First-principles data

In2Al2P3Sb [R3m, #160], ε_biax = -1% in the (11-20) plane | evGW@r2SCAN | calculated direct band gap: 1.491 eV
CuAu-ordered GaAlAs2 [P-4m2], at 3 GPa | HSE06@PBE | calculated direct band gap: 2.043 eV
GeS2 [Ibam, #72], lattice parameters set to SiS2 values | HSE06+D3 | calculated direct band gap: 3.510 eV
CsRbTe [P4/nmm, #129], ε_biax = -1.5% in the (001) plane | TASK | calculated direct band gap: 4.381 eV